Computed values

Formula, Case, Method, Length of the new Si-Cl bond in the product [Å]
"Si(111), with one H on each top Si atom", "etch step (*Si)SiCl3 + Cl2(g) → *SiCl + SiCl4(g) (Cl2 breaking the last Si-Si back bond), 1.15 nm² cell", r2SCAN+rVV10, 2.09